PBEsol predicts that a (0001)-oriented surface of B4 Hf2 Hg4 Mg1 Ti2 (P-3m1) has a workfunction of 4.7 eV. r2SCAN+rVV10 with HSE06 band edges gives tetragonal Zr5Te4(110)/orthorhombic ZnSiN2(100) (remark: this method failed a lab check: a barrier's change between two metals on one substrate) an electron Schottky barrier of 2.32 eV and a hole Schottky barrier of 2.56 eV. r2SCAN+rVV10 with HSE06 band edges gives a film of cubic BaZrO3(100) on cubic SrZrO3(100) an E_v(film) - E_v(substrate) of -0.0463 eV and an E_c(film) - E_c(substrate) of -0.216 eV. HSE06 with spin–orbit coupling predicts that In0.5625Ga0.4375As/In0.4375Al0.5625As0.5P0.5 on InP(001) has an E_c(second layer) - E_c(first layer) of 0.729 eV, an E_v(first layer) - E_v(second layer) of 0.421 eV, a calculated band gap E_g of the first layer of 0.601 eV and a calculated band gap E_g of the second layer of 1.75 eV. r2SCAN+rVV10 gives monoclinic Nb2O5(100) with a cubic AlAs(110) overlayer an ideal work of separation of 0.710 J m⁻², a shortest film–substrate distance of 1.79 Å and an interface dipole potential of -0.236 eV. r2SCAN+rVV10 predicts that Pm-3m BaZrO3(110) on F-43m InP(110) has an ideal work of separation of 1.24 J m⁻², a shortest film–substrate distance of 2.19 Å and an interface dipole potential of -1.11 eV. r2SCAN+rVV10 predicts that monoclinic TiS3(001) with a tetragonal AlInAs2(100) [zincblende (110)] overlayer has an ideal work of separation of 0.396 J m⁻², a shortest film–substrate distance of 2.28 Å and an interface dipole potential of -0.873 eV. r2SCAN+rVV10 gives Pnnm RuP2(010) on Pnma GdGaO3(100) an ideal work of separation of 1.54 J m⁻², a shortest film–substrate distance of 1.68 Å and an interface dipole potential of 1.93 eV.